## amorphous InGaZnO4 of low density (4.75 g/cm³), O atom (of those within 4 Å) whose 1s level changes most at an O vacancy (charge 0)
LAK with a full core hole on r²SCAN geometries results
remark: such values missed their lab check; a learned potential made the glass; some sites aren't minima in HSE06; some sites include a lasting rearrangement of the glass
centroid of the O K-edge absorption (over 528 to 548 eV, with 1 eV broadening, calibrated to ZnO's measured peak, mean over the 5 sites where it's bonded to 2 In and 1 Zn): 538.28 eV
centroid of the O K-edge absorption (over 528 to 548 eV, with 1 eV broadening, calibrated to ZnO's measured peak, mean over the 6 sites where it's bonded to 1 In, 1 Ga and 1 Zn): 538.39 eV
shift of the onset of the O K-edge absorption (relative to the same atom without the defect, mean over 32 sites): -0.42 eV
shift of the onset of the O K-edge absorption (relative to the same atom without the defect, lowest of 32 sites): -1.41 eV
shift of the onset of the O K-edge absorption (relative to the same atom without the defect, highest of 32 sites): 0.22 eV
scatter (1σ) of the shift of the onset of the O K-edge absorption (over 32 sites): 0.38 eV